First-principles data

At the HSE06 level, orthorhombic NiGe2 (Cmce, no. 64) (r2SCAN structure, axes c < b < a) shows a Fermi velocity averaged over the Fermi surface of 8.55 ×10⁵ m/s.

According to r2SCAN, monoclinic IrBi2 (P21/c, no. 14) (r2SCAN structure, axes b < a < c) (remark: without dispersion, so weakly bound layers or chains may lie too far apart) has a Fermi velocity averaged over the Fermi surface of 4.48 ×10⁵ m/s.

According to HSE06, cubic ReAl12 (Im-3, no. 204) (r2SCAN structure) has a Fermi velocity averaged over the Fermi surface of 8.65 ×10⁵ m/s.

According to HSE06, orthorhombic W3NiB3 (Cmcm, no. 63) (r2SCAN structure, axes a < b < c) has a Fermi velocity averaged over the Fermi surface of 6.44 ×10⁵ m/s.